When tetragonal InMn$_{2}$Rh$_{3}$ (P4/mmm) is calculated with vdW-DF2, the calculated E$_{g}$ is 0.00 eV.
When Mo16AgAu (C2/m) (-1.6% uniaxial strain along [100]) is calculated with PBEsol, the volume is 15.5 Å3/atom.
When Fe14CoCd (Cmmm) (+2.4% biaxial strain in the (001) plane, other dimensions held) is calculated with PBEsol, the net magnetic moment μ is 2.21 Bohr magnetons per atom.
We ran r²SCAN+SOC on cubic Ti$_{3}$Sn (Pm-3m) ((110)-plane biaxial strain: +1.2%) and found that its volume is 18.2 Å3/atom.
When cubic Cu$_{6}$AlGaPtO$_{8}$ (F-43m) is calculated with HSE06, the largest atomic spin magnetic moment is 0.757 μ_B.
When V4W (R-3m) (at 3 GPa) is calculated with TM, the near-Fermi-level density of states (DOS, window half-width ≈ 0.2 eV) is 1.413 states/eV per atom.
We ran MS-PBEl on cubic MnIr$_{2}$Sn (Fm-3m) and found that its near-Fermi-level density of states (DOS, window half-width ≈ 0.2 eV) is 0.410 states/eV per atom, its average Fermi velocity is 4.086 10⁵ m/s, its spin polarization ratio near the Fermi energy is 45.47 % and its largest atomic spin magnetic moment is 3.915 μ_B.
We ran r²SCAN on trigonal In$_{3}$AsSb$_{2}$ (P-3m1) (P-3m1 atomic arrangement with 17% mixed pairs) and found that its mass density is 6.933 g cm⁻³, its nearest-neighbor distance averaged over all atoms is 2.943 Å, its a-axis lattice constant is 4.166 Å and its c is 21.12 Å.
We ran PET-OMat-S (machine-learned potential) on orthorhombic CaLaGaPb (Amm2) and found that its volume is 30.6 Å3/atom.
When Nb2GaC (R3m) is calculated with PET-OMAD-S (machine-learned potential), the elastic constant C$_{44}$ is 117.5 GPa, the Voigt-Reuss-Hill Poisson ratio ν$_{VRH}$ is 0.259, the longitudinal sound velocity v$_{l}$ (polycrystalline) is 6.205 km s⁻¹, the transverse sound velocity v$_{t}$ of the polycrystalline aggregate is 3.536 km s⁻¹ and the Debye temperature from elastic constants is 483.8 K.
When cubic H$_{8}$P$_{2}$ClF (F-43m) is calculated with HSE06, the calculated E$_{g}$ is 6.25 eV.
When cubic ordered Zr$_{0.75}$Ti$_{0.25}$O$_{2}$ (P-43m) (under 7.5 GPa pressure) is calculated with HSE06, the calculated E$_{g}$ is 5.29 eV.
When orthorhombic KLa$_{2}$MnO$_{5}$ (Immm) (parallel spin configuration) is calculated with LDA, the net magnetic moment μ is 0.28 Bohr magnetons per atom.
We ran r²SCAN on TiNi5 (C2/m) and found that its volume is 11.1 Å3/atom.
When orthorhombic HfIrSi (Pnma) is calculated with PBEsol, the formation enthalpy is -1.13 eV per atom.
We ran SOGGA on rhombohedral MgFeCl$_{6}$ (R-3) (opposite spins on successive (10-11) layers) and found that its near-Fermi-level density of states (DOS, window half-width ≈ 0.4 eV) is 0.503 states/eV per atom and its largest atomic spin magnetic moment is 1.661 μ_B.